Computed values

r2SCAN+rVV10 run on Pd(111) on MgWO4(−111) finished: interfacial spacing d = 1.82 angstrom
r2SCAN+rVV10 run on V(110) on Li-ended LiAlO2(101) (γ-LiAlO2 structure) finished: interfacial spacing d = 1.60 angstrom
r2SCAN+rVV10 run on Pb(001) on Mo2C(101) finished: interfacial spacing d = 1.90 angstrom
r2SCAN+rVV10 run on Mo(110) on α-silicon nitride-type Si3N4(0001) finished: interfacial spacing d = 1.50 angstrom